First-principles data

Calculations on PrCoGa (Pnma) with r²SCAN yield an EFG tensor eigenvalue Vzz for Co of -1.33 ×10²¹ V/m², an asymmetry parameter of the electric field gradient at Co of 0.95, a magnitude of the Co quadrupole coupling constant of 13.5 MHz, a frequency of the uppermost Co NQR line of 2.62 MHz, an EFG tensor eigenvalue Vzz for Ga of -4.24 ×10²¹ V/m² and an asymmetry parameter of the electric field gradient at Ga of 0.79.

Calculations on pakhomovskyite (Co₃(PO₄)₂·8H₂O) with r²SCAN+U+rVV10 yield an EFG tensor eigenvalue Vzz for P of 1.25 ×10²¹ V/m² and an asymmetry parameter of the electric field gradient at P of 0.66.

Calculations on CaSc4Ir5 (P4/mmm) with r²SCAN yield an EFG tensor eigenvalue Vzz for Ca of -1.32 ×10²¹ V/m², an asymmetry parameter of the electric field gradient at Ca of 0.00, a magnitude of the Ca quadrupole coupling constant of 1.30 MHz and a frequency of the uppermost Ca NQR line of 0.279 MHz.

Calculations on Ra₂CuPoO₆ (I4/mmm) with r²SCAN+U yield an EFG tensor eigenvalue Vzz for Po of -27.1 ×10²¹ V/m² and an asymmetry parameter of the electric field gradient at Po of 0.01.